| crystal | space group | theory | result |
|---|---|---|---|
| Rb2Pt2RhS4 | No. 69 | DFT-HSE06 | calculated minimum direct band gap 1.15 eV |
| NHS2O4Cl2 | No. 14 | DFT-HSE06 | calculated minimum direct band gap 6.03 eV; calculated band gap in the presence of spin-orbit coupling 5.95 eV |